Calculated properties

* CrV5 [Cmmm]: GGA-PBEsol (remark: without LO-TO splitting) highest zone-center phonon frequency 292 cm⁻¹
* Al5TaTi4 [P2/m]: PET-OMat-S (machine-learned potential) (remark: without LO-TO splitting) highest zone-center phonon frequency 318 cm⁻¹
* GaPt2SbZr2 [I-42d]: PET-OMAD-S (machine-learned potential) (remark: without LO-TO splitting) highest zone-center phonon frequency 232 cm⁻¹
* Ge6Ta2Ti [C222]: GGA-PBEsol (remark: without LO-TO splitting) highest zone-center phonon frequency 291 cm⁻¹
* GaNiPt [C2/m]: GGA-PBEsol (remark: without LO-TO splitting) highest zone-center phonon frequency 232 cm⁻¹
* TaMn2Si [Fm-3m]: GGA-PBEsol (remark: without LO-TO splitting) highest zone-center phonon frequency 320 cm⁻¹
* AuPtW [P4/nmm]: EAM (force field) (remark: doubtful: it relaxed to a cell whose proportions differ from the given one's by over 8%; without LO-TO splitting) highest zone-center phonon frequency 168 cm⁻¹
* Mo2Nb4W3 [P-3m1]: SevenNet-l3i5 (machine-learned potential) (remark: without LO-TO splitting) highest zone-center phonon frequency 198 cm⁻¹
* Al5CoCu3 [I-4m2]: PET-OMat-S (machine-learned potential) (remark: without LO-TO splitting) highest zone-center phonon frequency 340 cm⁻¹
* Br3PbTl [Cmcm]: PET-OMat-S (machine-learned potential) (remark: without LO-TO splitting) highest zone-center phonon frequency 130 cm⁻¹
* MoTa2Ti [Immm]: PET-MAD-S 1.6 (machine-learned potential) (remark: without LO-TO splitting) highest zone-center phonon frequency 225 cm⁻¹
* NbMo2 [I4/mmm]: GGA-PBEsol (remark: without LO-TO splitting) highest zone-center phonon frequency 262 cm⁻¹